Calculated properties

According to r2SCAN, the W (bcc) Sigma 11 CSL grain boundary (symmetric tilt, plane (113), rotation axis [1-10]) has a radius of the largest interstitial hole, to the nearest nucleus of 2.25 Å.

At the r2SCAN level, the Σ83 (735)[11-2] symmetric tilt grain boundary in diamond-cubic Si shows a radius of the largest interstitial hole, to the nearest nucleus of 2.79 Å.